Within HSE06@PBE, Mg3SnSi2N6 in #157 (+2% biaxial strain in the (11-20) plane) is found to have a calculated bandgap energy of 1.45 eV.